Computed values

Within r2SCAN meta-GGA, Zr$_{3}$Ni$_{6}$P$_{5}$ (Pmmn) is found to have a nearest neighbours (Ni–P) of 2.21 Å and a nearest neighbours (Zr–P) of 2.71 Å.
Within r2SCAN meta-GGA, PbAm$_{2}$O$_{2}$ (I4/mmm) is found to have a net moment of 2.36 μB per atom.
ordered Mg$_{0.5}$Cd$_{0.5}$Te (P3m1) was studied in r2SCAN+rVV10 (remark: elastically unstable), where its elastic constant (C11) equals 19.6 GPa, its elastic constant (C12) equals 60.1 GPa, its elastic constant (C13) equals 21.5 GPa, its elastic constant (C33) equals 77.3 GPa, its elastic constant (C44) equals -7.1 GPa and its elastic constant (C14) equals -26.5 GPa.
Within HSE06 hybrid DFT, Fe$_{2}$(HPO$_{3}$)F$_{2}$ (Pnma) is found to have a theoretical least direct gap of 4.07 eV.
Hf$_{3}$SiC (Cmcm) was studied in r2SCAN meta-GGA, where its elastic constant (C44) equals 112 GPa, its elastic constant (C55) equals 132 GPa and its elastic constant (C66) equals 148 GPa.
Within r2SCAN meta-GGA, Fe$_{2}$CoPd$_{5}$ (Pbam) is found to have a volume of 13.9 Å³ per atom.
Within r2SCAN meta-GGA, Ni$_{5}$Ga$_{2}$Al (Cmmm) is found to have a volume of 11.4 Å³ per atom.
RbVBP$_{2}$O$_{8}$(OH) (P2$_{1}$/c) was studied in r2SCAN+U, where its energy above hull equals 0.0 meV/atom and its density equals 3.15 g/cm³.
Within r2SCAN+rVV10, Ba$_{2}$SnSbSe$_{5}$ (Cmc2$_{1}$) is found to have a field gradient Vzz (Sn) of -8.63 ×10²¹ V/m², a field gradient's asymmetry (Sn) of 0.90, a field gradient Vzz (Sb) of 15.2 ×10²¹ V/m², a field gradient's asymmetry (Sb) of 0.78, a quadrupole coupling size (Sb) of 199 MHz and a highest NQR line (Sb) of 54.6 MHz.
Within r2SCAN meta-GGA, MgPd$_{2}$In (P4/mmm) is found to have a nearest neighbours (Mg–Pd) of 2.78 Å and a nearest neighbours (Pd–In) of 2.78 Å.
Pt$_{9}$Cu$_{2}$In (P4/mmm) was studied in r2SCAN meta-GGA, where its permittivity at 633 nm (ε1) equals -14 and its permittivity at 633 nm (ε2) equals 21.
Within r2SCAN meta-GGA, Mg$_{14}$CrAl (Amm2) is found to have a states at the Fermi level of 0.38 per eV per atom.
La4RuPd (C2/c) was studied in r2SCAN meta-GGA, where its electrons per atom (filled shells, La 5d) equals 2.2, its band centre from the Fermi level (filled shells, La 5d) equals -1.64 eV, its electrons per atom (filled shells, La 4f) equals 0.2, its band centre from the Fermi level (filled shells, La 4f) equals -1.67 eV, its electrons per atom (filled shells, Ru 4d) equals 7.3 and its band centre from the Fermi level (filled shells, Ru 4d) equals -2.20 eV.
Within r2SCAN+rVV10, Rb2BiTe2 (Cmc21) is found to have a nearest neighbours (Bi–Te) of 3.11 Å and a nearest neighbours (Rb–Te) of 3.56 Å.
SnSiTe$_{3}$ (C2/m) was studied in r2SCAN+rVV10, where its field gradient Vzz (Sn) equals 10.4 ×10²¹ V/m², its field gradient's asymmetry (Sn) equals 0.92, its field gradient Vzz (Si) equals -1.19 ×10²¹ V/m² and its field gradient's asymmetry (Si) equals 0.96.
La$_{2}$RhCu$_{4}$Ga$_{3}$ (P-4m2) was studied in r2SCAN meta-GGA, where its field gradient Vzz (La) equals -2.21 ×10²¹ V/m², its field gradient's asymmetry (La) equals 0.28, its quadrupole coupling size (La) equals 11.0 MHz, its highest NQR line (La) equals 2.34 MHz, its field gradient Vzz (Rh) equals 1.46 ×10²¹ V/m² and its field gradient's asymmetry (Rh) equals 0.00.
ScPd$_{2}$Ga (P6$_{3}$/mmc) was studied in r2SCAN meta-GGA, where its energy of formation equals -0.86 eV per atom.
C20H18Fe3N4O18 (P-1) was studied in r2SCAN+rVV10, where its volume equals 8.8 Å³ per atom.
ordered Hf$_{0.5}$Ti$_{2.5}$Zn$_{2}$ (P4/mmm) was studied in r2SCAN meta-GGA, where its states at the Fermi level per eV per atom of its element (Hf 5d) equals 0.53, its states at the Fermi level per eV per atom of its element (Ti 3d) equals 0.84 and its states at the Fermi level per eV per atom of its element (Zn 3d) equals 0.009.
Sr$_{3}$Rh$_{2}$Ge$_{7}$ (Cmmm) was studied in r2SCAN meta-GGA, where its nearest neighbours (Rh–Ge) equals 2.44 Å, its nearest neighbours (Ge–Ge) equals 2.64 Å and its nearest neighbours (Sr–Ge) equals 3.12 Å.
Within r2SCAN meta-GGA, Mg$_{2}$Ni$_{2}$In$_{3}$ (C2/m) is found to have an elastic constant (C44) of 47.2 GPa, an elastic constant (C55) of 35.0 GPa, an elastic constant (C66) of 21.8 GPa, an elastic constant (C15) of -3.9 GPa, an elastic constant (C25) of 3.0 GPa and an elastic constant (C35) of 21.5 GPa.
119Sn Mössbauer spectroscopy of Sn$_{2}$GeTe$_{3}$ (P-3m1) was studied in r2SCAN+rVV10, where its isomer shift against CaSnO3 or SnO2 (Sn) equals 3.44 mm/s, its quadrupole splitting (Sn) equals 0.05 mm/s, its field gradient Vzz (Sn) equals -0.63 ×10²¹ V/m² and its field gradient's asymmetry (Sn) equals 0.00.
Within r2SCAN+U+rVV10, Cr$_{2}$MoO$_{8}$ (Cm) is found to have a hole mass (along b) of 8.2 m_e and a hole mass (along c) of 47 m_e.
KAuPuS$_{3}$ (Cmcm) was studied in r2SCAN+rVV10 shifted to the HSE06 gap, where its refractive index at long wavelengths equals 2.73, its electronic permittivity equals 7.44, its refractive index at 589 nm equals 2.92, its birefringence at long wavelengths equals 0.708, its birefringence at 589 nm equals 0.884 and its onset of direct absorption at 1 per μm equals 1.59 eV.